Calculated properties

[PBEsol] orthorhombic AlB2N3 [Cmc21] (remark: without LO-TO splitting): ω_max(Γ) = 1109 1/cm